DFT results

Within DFT (r2SCAN), the (110) surface of triclinic BaAs2Te2Se6 (P-1, #2) (8.6 Å thick film) is found to have a theoretical direct gap E_g,dir of 1.264 eV.